- AgCuIn3La [P-6m2, no. 187]: r2SCAN meta-GGA mean density of states in a window of roughly ±0.2 eV centred on E_F 0.322 states/eV per atom, intraband plasma frequency ω_p (isotropic average) 4.525 eV, basal-plane Drude plasma energy ħω_p 4.579 eV, Drude plasma energy ħω_p along the c axis 4.415 eV, ρ × λ (directional average) 18.15 10⁻¹⁶ Ω m², basal-plane ρλ 17.34 10⁻¹⁶ Ω m²
- AlMg4Sn [P4/mmm, no. 123]: r2SCAN meta-GGA cell volume per atom 25.0 Å^3/atom
- CdSSe5Zn5 [Cm, no. 8]: DFT-LDA directionally averaged hole effective mass (harmonic mean) 0.265 m_e
- CsRbAgCl7 [I-4m2]: DFT-LDA (remark: doubtful: it includes the strain energy of another functional's geometry) E_f -1.15 eV/atom
- ordered Ta0.5Nb0.5Ga [Pm, no. 6]: AM05 cell volume per atom 16.1 Å^3/atom
- Au4V [I4/mmm, no. 139], +3% equibiaxial strain in (001), other strain components zero: rSCAN calculated VBM–CBM gap 0.00 eV
- ScIrZn2 [I4/mmm]: HSE06 hybrid DFT calculated VBM–CBM gap 0.00 eV
- zinc-blende gallium nitride [F-43m, no. 216]: r2SCAN+D3(BJ) calculated minimum direct energy gap 2.179 eV [expt.: band gap = 3.3 eV (zincblende, 0 K)]
- BeCdP4Pb2 [I-4, no. 82]: GGA-PBEsol elastic stiffness coefficient c44 42.00 GPa, polycrystalline Poisson's ratio ν (Hill average) 0.285, polycrystalline longitudinal elastic wave velocity v_l 4.231 km s⁻¹, polycrystalline transverse sound velocity 2.318 km s⁻¹, elastic Debye temperature θ_D 269.3 K
- CHf3N2 [Immm, no. 71], lattice parameters set to Ti3CN2 values: r2SCAN meta-GGA calculated VBM–CBM gap 0.00 eV
- Al4AsN2P [Pmm2, no. 25]: GGA-PBEsol cell volume per atom 15.1 Å^3/atom
- Pb4Se4TeZn [I4/m, no. 87]: r2SCAN meta-GGA (remark: without LO-TO splitting) top zone-centre optical mode 147 1/cm